First-principles data

DFT-PBEsol run on Al1 In1 N2 in R3m, (11-20) surface, 9.9 Å thick film finished: average nearest-neighbor distance = 1.919 angstrom, slab thickness between the outermost nuclei = 8.723 angstrom, minimum nearest-neighbour distance = 1.809 angstrom
DFT-PBEsol run on Ti2InC MAX phase, (11-20) surface, 6.2 Å thick film finished: average nearest-neighbor distance = 2.248 angstrom, slab thickness between the outermost nuclei = 4.529 angstrom, minimum nearest-neighbour distance = 1.978 angstrom